First-principles data

r²SCAN+rVV10 run on tin iridium telluride (SnIrTe) (P2_1/c), V_{Sn}^0 defect finished: vacancy-induced change in total magnetic moment = 0.00 Bohr magnetons
the study of a defect (r²SCAN+rVV10, against HSE06's band edges) run on rubidium thallium bismuth selenide (RbTl2BiSe3) (P2_13), H_{i} defect finished: defect formation energy E_f (EF at midgap, most favorable chemical potentials) = 1.41 eV, formation energy of H_i⁺ at the VBM = 0.52 eV